{"formula": "tetragonal Ca2ClCrO3", "sg": "#129", "xc": "LDA", "lowest optical phonon at the zone centre (negative if imaginary) [cm⁻¹]": 27.74}